DFT results

Formula, Space group, Case, Method, Remark, Result
magnesium oxide (MgO), -, "Sc_Mg–Sc_Mg, charge +1, spin 1/2, about D2h symmetry, nucleus: O with 5 Mg at 2.09 to 2.13 Å and 1 Sc at 2.17 Å, 2.17 Å from the atom with the most spin, mean of 4 alike", PBEsol on HSE06 geometries, -, ¹⁷O isotropic hyperfine coupling constant 0.90 MHz; ¹⁷O anisotropic HFCC A_aniso (A∥ = A_iso + 2A_aniso) -2.08 MHz; electric quadrupole interaction constant eQV_zz/h of O-17 -0.37 MHz; integrated spin magnetization in the atom's Voronoi volume 0.018 electrons
theta-alumina, -, "Si_Al–H_i, charge +1, spin 1/2, on the Al site with 4 O at a mean 1.77 Å, about C1 symmetry, nucleus: O with 1 Si at 1.70 Å and 3 Al at 2.01 to 2.13 Å, 2.15 Å from the atom with the most spin", PBEsol on HSE06 geometries, this charge is never the stable one, ¹⁷O isotropic hyperfine coupling constant -37.9 MHz; ¹⁷O anisotropic HFCC A_aniso (A∥ = A_iso + 2A_aniso) -8.04 MHz; electric quadrupole interaction constant eQV_zz/h of O-17 -3.32 MHz; integrated spin magnetization in the atom's Voronoi volume 0.049 electrons
monoclinic zirconia, -, "Ga_Zr–Si_Zr, charge 0, spin 1/2, about C1 symmetry, nucleus: O with 1 O at 2.13 Å and 3 Zr at 2.16 to 2.22 Å, with the most spin", r2SCAN on HSE06 geometries, "a lower, rearranged state exists; in a test radical the isotropic part was over 25% off the all-electron value", ¹⁷O isotropic hyperfine coupling constant -108 MHz; ¹⁷O anisotropic HFCC A_aniso (A∥ = A_iso + 2A_aniso) -87.0 MHz
tetragonal strontium titanate, I4/mcm, "Pd_Ti defect, charge -2, spin 1, about Ci symmetry, nucleus: O with 1 Ti at 1.80 Å, 1 Pd at 2.12 Å and 4 Sr at 2.64 to 2.89 Å, 2.12 Å from the atom with the most spin, mean of 6 alike", HSE06, some of the distortion may be the host's own, ¹⁷O isotropic hyperfine coupling constant -43.7 MHz; ¹⁷O anisotropic HFCC A_aniso (A∥ = A_iso + 2A_aniso) -6.39 MHz; electric quadrupole interaction constant eQV_zz/h of O-17 -1.82 MHz; asymmetry of the EFG tensor 0.13; integrated spin magnetization in the atom's Voronoi volume 0.076 electrons; l = 0 projected spin population in the atom's PAW sphere 0.010 electrons
m-hafnium oxide, -, "In_Hf–Si_Hf, charge 0, spin 1/2, about C1 symmetry, nucleus: O with 1 Si at 1.73 Å and 1 Hf at 2.22 Å, with the most spin", DD-PBE0 on HSE06 geometries, "a lower, rearranged state exists", ¹⁷O isotropic hyperfine coupling constant -65.5 MHz; ¹⁷O anisotropic HFCC A_aniso (A∥ = A_iso + 2A_aniso) -82.6 MHz; electric quadrupole interaction constant eQV_zz/h of O-17 8.36 MHz; integrated spin magnetization in the atom's Voronoi volume 0.505 electrons
ordered Hf0.5Zr0.5O2, Pc, "Sr_Hf–Ta_Hf, polar orthorhombic phase, Hf and Zr in alternate (001) planes, charge -2, spin 1/2, about C1 symmetry, nucleus: O with 2 Zr at 2.09 to 2.12 Å, 1 Ta at 2.14 Å and 1 Sr at 2.33 Å, 2.14 Å from the atom with the most spin", PBEsol on HSE06 geometries, -, ¹⁷O isotropic hyperfine coupling constant 2.14 MHz; ¹⁷O anisotropic HFCC A_aniso (A∥ = A_iso + 2A_aniso) -3.21 MHz; electric quadrupole interaction constant eQV_zz/h of O-17 2.12 MHz; integrated spin magnetization in the atom's Voronoi volume 0.038 electrons
rutile TiO2, P42/mnm, "Mo on Ti's site, charge -1, spin 3/2, about D2h symmetry, nucleus: O with 2 Ti at 1.90 to 1.92 Å and 1 Mo at 2.06 Å, 2.06 Å from the atom with the most spin, mean of 4 alike", r2SCAN on HSE06 geometries, in a test radical the isotropic part was over 25% off the all-electron value, ¹⁷O isotropic hyperfine coupling constant 0.14 MHz; ¹⁷O anisotropic HFCC A_aniso (A∥ = A_iso + 2A_aniso) 0.98 MHz
monoclinic gallium oxide, -, "Ca_Ga–Fe_Ga, charge +1, spin 3/2, on the Ga site with 6 O at a mean 2.00 Å and the Ga site with 6 O at a mean 2.00 Å, about C1 symmetry, nucleus: O with 1 Fe at 1.91 Å, 2 Ga at 1.91 to 2.08 Å and 1 Ca at 2.35 Å, 1.91 Å from the atom with the most spin", HSE06, the ground state is unsure, ¹⁷O isotropic hyperfine coupling constant -4.27 MHz; ¹⁷O anisotropic HFCC A_aniso (A∥ = A_iso + 2A_aniso) 4.39 MHz; electric quadrupole interaction constant eQV_zz/h of O-17 -6.48 MHz; asymmetry of the EFG tensor 0.80; integrated spin magnetization in the atom's Voronoi volume 0.005 electrons; l = 0 projected spin population in the atom's PAW sphere 0.001 electrons
quartz (silica), P3221, "S_O–Sn_Si, charge -1, spin 1/2, about C1 symmetry, nucleus: O with 1 Si at 1.59 Å and 1 Sn at 2.01 Å, 2.01 Å from the atom with the most spin", r2SCAN on HSE06 geometries, in a test radical the isotropic part was over 25% off the all-electron value, ¹⁷O isotropic hyperfine coupling constant -115 MHz; ¹⁷O anisotropic HFCC A_aniso (A∥ = A_iso + 2A_aniso) -25.0 MHz
monoclinic IGZO (InGaZnO4), P2/m, "N_O–N_O, Ga and Zn ordered in rows, charge -1, spin 1/2, on the O site with 2 Ga and 2 Zn at a mean 2.03 Å and the O site with 2 Ga and 2 Zn at a mean 2.03 Å, about C1 symmetry, nucleus: O with 2 Ga at 1.87 to 2.19 Å and 2 Zn at 1.97 Å, 2.77 Å from the atom with the most spin", PBEsol on HSE06 geometries, -, ¹⁷O isotropic hyperfine coupling constant -9.91 MHz; ¹⁷O anisotropic HFCC A_aniso (A∥ = A_iso + 2A_aniso) -5.94 MHz; integrated spin magnetization in the atom's Voronoi volume 0.034 electrons
zinc oxide (ZnO), -, "Cu_Zn–Li_Zn, charge -1, spin 1/2, about Cs symmetry, nucleus: O with 1 Cu at 1.86 Å, 2 Zn at 1.94 Å and 1 Li at 2.03 Å, 1.86 Å from the atom with the most spin", HSE06, -, ¹⁷O isotropic hyperfine coupling constant -33.4 MHz; ¹⁷O anisotropic HFCC A_aniso (A∥ = A_iso + 2A_aniso) -19.8 MHz; electric quadrupole interaction constant eQV_zz/h of O-17 3.46 MHz; asymmetry of the EFG tensor 0.69; integrated spin magnetization in the atom's Voronoi volume 0.114 electrons; l = 0 projected spin population in the atom's PAW sphere 0.005 electrons
bixbyite indium oxide, Ia-3, "Ag_In defect, charge -1, spin 1/2, on the In site with 6 O at a mean 2.19 Å, about C2 symmetry, nucleus: O with 1 Ag at 2.12 Å and 3 In at 2.15 to 2.20 Å, 2.12 Å from the atom with the most spin, mean of 2 alike", HSE06, -, ¹⁷O isotropic hyperfine coupling constant -61.4 MHz; ¹⁷O anisotropic HFCC A_aniso (A∥ = A_iso + 2A_aniso) -22.8 MHz; integrated spin magnetization in the atom's Voronoi volume 0.135 electrons; l = 0 projected spin population in the atom's PAW sphere 0.008 electrons; integrated p spin density inside the atomic PAW sphere 0.119 electrons
aluminum nitride (AlN), -, "O_N–Ti_Al, charge -1, spin 3/2, about C1 symmetry, nucleus: O with 3 Al at 1.80 to 1.91 Å and 1 Ti at 2.16 Å, part of the defect, 2.16 Å from the atom with the most spin", HSE06, -, ¹⁷O isotropic hyperfine coupling constant -21.3 MHz; ¹⁷O anisotropic HFCC A_aniso (A∥ = A_iso + 2A_aniso) 2.11 MHz; electric quadrupole interaction constant eQV_zz/h of O-17 1.69 MHz; asymmetry of the EFG tensor 0.38; integrated spin magnetization in the atom's Voronoi volume 0.128 electrons; l = 0 projected spin population in the atom's PAW sphere 0.007 electrons
ZrSiO4, I41/amd, "F on O's site next to interstitial H, charge +1, spin 1/2, about C1 symmetry, nucleus: O with 1 Si at 1.61 Å and 2 Zr at 2.12 to 2.20 Å, 2.12 Å from the atom with the most spin", HSE06, this charge is never the stable one, ¹⁷O isotropic hyperfine coupling constant 6.53 MHz; ¹⁷O anisotropic HFCC A_aniso (A∥ = A_iso + 2A_aniso) -3.07 MHz; electric quadrupole interaction constant eQV_zz/h of O-17 2.91 MHz; asymmetry of the EFG tensor 0.88; integrated spin magnetization in the atom's Voronoi volume 0.049 electrons; l = 0 projected spin population in the atom's PAW sphere -0.001 electrons
A-type lanthanum oxide, -, "Ge_La–N_O, charge +3, spin 1/2, on the O site with 4 La at a mean 2.39 Å, about C1 symmetry, nucleus: O with 1 N at 1.35 Å and 5 La at 2.76 to 3.17 Å, 1.35 Å from the atom with the most spin", PBEsol on HSE06 geometries, -, ¹⁷O isotropic hyperfine coupling constant -12.9 MHz; ¹⁷O anisotropic HFCC A_aniso (A∥ = A_iso + 2A_aniso) -49.0 MHz; electric quadrupole interaction constant eQV_zz/h of O-17 -10.4 MHz; integrated spin magnetization in the atom's Voronoi volume 0.299 electrons
tetragonal rutile tin dioxide, -, "Al_Sn–Zn_Sn, charge -2, spin 1/2, about Cs symmetry, nucleus: O with 1 Al at 2.01 Å and 1 Sn at 2.15 Å, with the most spin", HSE06, -, ¹⁷O isotropic hyperfine coupling constant -51.4 MHz; ¹⁷O anisotropic HFCC A_aniso (A∥ = A_iso + 2A_aniso) -134 MHz; electric quadrupole interaction constant eQV_zz/h of O-17 -14.3 MHz; asymmetry of the EFG tensor 0.41; integrated spin magnetization in the atom's Voronoi volume 0.922 electrons; l = 0 projected spin population in the atom's PAW sphere 0.013 electrons
argutite (germanium dioxide), -, "W_Ge defect, charge +1, spin 1/2, about D2h symmetry, nucleus: O with 3 Ge at 1.85 to 1.92 Å, 4.51 Å from the atom with the most spin, mean of 4 alike", PBEsol on HSE06 geometries, -, ¹⁷O isotropic hyperfine coupling constant -3.36 MHz; ¹⁷O anisotropic HFCC A_aniso (A∥ = A_iso + 2A_aniso) -0.66 MHz; electric quadrupole interaction constant eQV_zz/h of O-17 7.66 MHz; integrated spin magnetization in the atom's Voronoi volume 0.004 electrons